r²SCAN run on Nd3In2Al3O12 in Ia-3d (remark: 4f moments left out) finished: magnetic moment = 0.00 Bohr magnetons per atom